DFT results

## the first intermediate in the aqueous cleavage of the In-Sb bond of InCl2(H2O)-SbH2 (a cluster model of InSb) by H3PO4, 3 further explicit waters, etchant at 1 mol/L, a path on which the metal first binds the new group; at this point: with the bond whole and a new group other than water on the metal
B3LYP-D4/C-PCM results
length of the In–Sb bond to the leaving group: 2.778 Å